First-principles data

| crystal | symmetry | system | functional | remark | conduction-band effective mass [m₀] | lab value |
|---|---|---|---|---|---|---|
| příbramite (copper antimony diselenide) | Pnma | under biaxial strain of +3% in the (001) plane | GGA-PBE | - | 0.24 | - |
| SnO$_2$ (tin dioxide) | Fd-3m | - | GGA-PBEsol | - | 0.25 | SnO2 (P42/mnm): electron mass = 0.3 m_e (density-of-states) |
| Mg3STe2 | P3m1 | - | GGA-PBEsol | - | 0.22 | - |
| GaAl4Sb5 | Imm2 | - | LDA | - | 0.16 | - |
| alpha-LiFeO2-type lithium indium oxide | - | (001) plane strained biaxially by +3%, remaining dimensions unchanged | r²SCAN+rVV10 | - | 0.30 | - |
| ordered Zr$_{0.5}$Ti$_{0.5}$O$_2$ | Cmmm | +1.5% axial strain in the [010] direction | GGA-PBEsol | doubtful | 0.93 | - |
| YAlO$_3$ (yttrium orthoaluminate) | Imma | - | GGA-PBE | - | 0.80 | - |
| InAl$_2$BN$_4$ | Pm | lattice parameters set to GaAl$_2$BN$_4$ values | GGA-PBE | - | 0.35 | - |
| Ge3Si3N8 | R3 | -3% biaxial strain in the (0001) plane | GLLB-SC | - | 0.36 | - |
| In$_4$Ga$_2$P$_3$As$_3$ | Cm | under biaxial strain of -0.5% in the (001) plane | optB86b-vdW | doubtful: the gap is so narrow that the bands may be inverted | 0.02 | - |
| TaNbO$_5$ | Pmc2$_1$ | -3% axial strain in the [100] direction | r²SCAN | doubtful | 0.68 | - |
| SnGeSi$_2$O$_8$ | Immm | under uniaxial strain of +2% in the [100] direction, other dimensions fixed | GGA-PBEsol | - | 0.28 | - |
| ZrO$_2$ (zirconia) | Pbcn | [100]–[001] shear strain: +2.25% | GGA-PBEsol | - | 1.02 | - |
| K$_2$PbGeO$_4$ | C2 | - | GGA-PBEsol | - | 1.35 | - |
| Sb2SSeI2 | Pmn21 | +1.2% uniaxial strain along [010] | PBE+D4 | - | 0.32 | - |
| MgCdZn$_2$S$_4$ | Amm2 | - | GGA-PBE | - | 0.21 | - |
| CdSSe$_4$ | Pmn2$_1$ | +0.8% axial strain in the [100] direction | LDA | - | 0.37 | - |
| zinc aluminate spinel | Fd-3m | under biaxial strain of -2.4% in the (001) plane | PBEsol+U | - | 0.36 | - |
| Mg$_2$CdZn$_5$Se$_8$ | R3m | under biaxial strain of -1% in the (0001) plane | GGA-PBEsol | - | 0.11 | - |
| ordered Mg$_{0.5}$Hg$_{0.5}$S | R3m | - | r²SCAN | - | 0.14 | - |
| Sn$_2$Pt$_2$S$_7$Se | Cm | - | r²SCAN+D3(BJ) | - | 0.52 | - |
| CdZnSSe | Pmm2 | +2.4% axial strain in the [010] direction | GGA-PBEsol | - | 0.10 | - |
| Na$_3$CuBr$_4$ | P-43m | - | r²SCAN | - | 0.36 | - |
| ScInN2 | P4/mmm | - | LDA | - | 0.09 | - |